When a (101̄0) slab of rhombohedral cobalt fluoride (CoF₃) (space group R3̄c) (7.4 Å film) is calculated with PBE (remark: not the ground state), the EA is 7.74 eV.
Experimentally, SiO2 (phase not stated) has an electron affinity of 0.9 eV. When a (0001) slab of alpha-quartz SiO₂ (5.4 Å film) is calculated with RPBE, the EA is 4.20 eV.
When a (010)-oriented film of indium iodide (InI) (about 12 Å thick, with Na for the outermost In) is calculated with PBEsol, the EA is 2.75 eV.
We ran r2SCAN on a (112̄0) slab of trigonal magnesium zinc selenide (MgZnSe₂) (space group P3m1) (6.2 Å film) and found that its EA is 3.16 eV.
We ran rev-vdW-DF2 on a (110) slab of c-Si (5.8 Å film, hydrogen-capped) and found that its EA is 3.26 eV.
In experiments on BeO (P63mc), the electron affinity is 1.5 eV. We ran PBE on a (112̄0) slab of wurtzite BeO (space group P6₃mc) (8.1 Å film) and found that its EA is 0.36 eV.
Measurements on the (10-10) surface of ZnO (P63mc) find an electron affinity of 4.6 eV (single crystal, (10-10) face, sputtered and annealed, extrapolated to time zero after annealing, ARUPS). We ran r2SCAN on a (101̄0) slab of wurtzite ZnO (11.4 Å film) and found that its EA is 4.62 eV.
When a (112̄0) slab of rhombohedral scandium aluminum oxide (ScAlO₃) (space group R3c) (10.2 Å film) is calculated with LDA, the EA is 3.20 eV.
When the (100) surface of monoclinic AlGaO3 (space group C2/m) (15.7 Å film) is calculated with PBE, the EA is 4.22 eV.
When a (112̄0) slab of trigonal Al₂NP (space group P3m1) (7.0 Å film) is calculated with PBE, the EA is 3.80 eV.
When a (112̄0) slab of rhombohedral PbSnSSe (space group R3m) (6.3 Å film) is calculated with HSE06, the EA is 3.81 eV.
In experiments on BN (cubic, F-43m), the electron affinity is -0.3 eV. When a nanosheet of r-BN (1 layer) is calculated with PBEsol, the EA is 1.28 eV.
When a neutral Se vacancy in a sheet of MoSe2 (36-atom cell) is calculated with HSE06 (remark: doubtful), the EA is 4.15 eV.
We ran r2SCAN on the (010) surface of BAlN2 (space group Pmn21) (15.1 Å film) and found that its EA is 4.66 eV.
We ran HSE06+D3(BJ)-ATM on a nanosheet of monoclinic Sn₂AsPCl₂ (space group Pm) (1 layer) (remark: doubtful) and found that its EA is 3.83 eV.
When a nanosheet of alpha-MoCl₃ (2 layers) is calculated with HSE06@PBE, the EA is 4.27 eV.